DFT results

compound  case  theory  remark  barrier height ΔE‡ referenced to the adsorbed reactant state [eV]  energy of the activated complex with the isolated reactants taken as zero [eV]  backward activation energy from the adsorbed product complex [eV]  overall barrier for reaction and desorption, taken as the largest uphill energy difference from any earlier to any later state [eV]
OH-terminated α-cristobalite SiO2(101) with 4.9 OH nm⁻² as single silanols  reaction O-H* + SiHMe3 → O-SiMe3* + H2 (first ligand exchange), 1.63 nm² supercell  HSE06-D3(BJ)//r2SCAN+rVV10 with a ωB97M-V cluster correction  r2SCAN+rVV10 missed its lab check on barriers  1.73  1.28  2.79  1.73